DFT results

At the r2SCAN meta-GGA level, Mn(i) migration in W2N (I41/amd, No. 141) shows a Bader charge on Mn in the most stable configuration of -0.04 e, a magnetic moment of the manganese atom in the minimum-energy configuration of 0 Bohr magnetons, a defect-induced volume change upon relaxation, lowest-energy state of 16.9 Å³, a minimum Mn-N distance in the ground state of 2.07 angstrom and a minimum Mn-W distance in the ground state of 2.19 angstrom.
According to r2SCAN meta-GGA, Mn diffusion by exchange with a vacancy in HfB2 (P6/mmm, No. 191) (substitutional on the Hf site, paired with V_Hf) has a Bader charge on Mn in the most stable configuration of 1.01 e, a magnetic moment of the manganese atom in the minimum-energy configuration of 3.55 Bohr magnetons, a defect-induced volume change upon relaxation, lowest-energy state of -5.8 Å³, a minimum Mn-B distance in the ground state of 2.47 angstrom and a minimum Mn-Hf distance in the ground state of 3.11 angstrom.